Computed values

Crystal, System, Functional, Remark, Hf 4f7/2 CLS relative to the substrate component [eV], Initial-state term of ΔE_B(Hf 4f7/2) relative to the substrate line [eV], Hf 4f7/2 core-level shift from the substrate line (final-state part only) [eV]
bare monoclinic HfO2(001), "surface Hf atom (bonded to 5 O and H, and to 2 C of the adsorbate; 0.8 Å below the adsorbate-free surface's top heavy atom) beside intact adsorbed ZnEt2, coverage 0.95 per nm²", r2SCAN ΔSCF on r2SCAN+rVV10 geometries, "its lab check passed, but had no case like this; the surface is metastable, as it has a lower form; less sure for a transition metal in a compound", 0.11, 0.10, 0.01